DFT results

Calculations on an O atom (bonded to 1 In, 1 Ga and 2 Zn; 2.91 Å from the defect) at an O vacancy (charge 0; the missing O was bonded to 1 In, 1 Ga and 2 Zn; nearest metals Ga at 1.5 Å, Zn at 1.8 Å, In at 2.3 Å, Zn at 2.6 Å and Ga at 3.4 Å) in amorphous InGaZnO4 (cooled at 270 K/ps) with r2SCAN (remark: not checked against measurements; a learned potential made the glass; the structure isn't a minimum in HSE06; includes a lasting rearrangement of the glass; with the core hole its sign may differ) yield an initial-state O 1s binding energy relative to the average for oxygen in the defect-free film of -0.24 eV and an initial-state contribution to the O 1s binding energy shift, referenced to the same atom with no defect present of -0.12 eV.